1. surface-bound O atom on a slab of NiSi(111) with Ni and Si in the top layer, axes b < a < c, the most weakly bound atom of an adsorbed layer of 5.2 O atoms/nm² (4 per cell), with the others left on the surface, most stable site: rev-vdW-DF2 (remark: the layer reconstructs the surface, and other reconstructions may be lower) lowest of three vibrational eigenfrequencies with only the O atom free to move 271 1/cm, second lowest of the three O normal-mode frequencies in a rigid host 370 1/cm, O local vibrational mode (LVM) frequency, highest of three, host frozen 761 1/cm
2. interstitial O in the subsurface of Si-terminated TaSi<sub>2</sub>(10-12), least tightly bound of 5 adsorbed O per cell (4.9 per nm²), incorporated at its most favorable site 2.15 to 4.3 Å into the slab, with the others kept on the surface: rev-vdW-DF2 lowest of three vibrational eigenfrequencies with only the O atom free to move 283 1/cm, second lowest of the three O normal-mode frequencies in a rigid host 457 1/cm, O local vibrational mode (LVM) frequency, highest of three, host frozen 686 1/cm